DFT results

According to rigid-ion Morse (force field), a MgZn5O6(100) slab in No. 12 (12.8 Å thick) has a surface energy of 1.02 J/m².

According to MACE-MPA-0 (machine-learned potential), HfPt2Au in No. 123 has a bulk modulus of 198 GPa.

At the r2SCAN level, a neutral Cd vacancy (site 1 of 4) in Cd4ZnTe5 in Cm (30-atom cell, from the pure elements) (remark: doubtful) shows a formation energy of 2.83 eV.

According to SCAN+rVV10, the (100) surface of BeZnS2 in Pna21 (9.3 Å film) (remark: doubtful: it includes the strain energy of another functional's geometry) has a surface energy of 0.67 J/m².